Computed values

Calculations on the Sᵢ defect in titanium trialuminide in I4/mmm (p(H₂S) = p(H₂) = 1 bar, assuming no compound formation) with RPBE on rescaled r²SCAN geometries (remark: not checked against measurements) yield a log10 of the solubility in S atoms per host atom (100 °C) of -33.8, a log10 of the solubility in S atoms per host atom (400 °C) of -20.1 and a log10 of the solubility in S atoms per host atom (800 °C) of -13.6.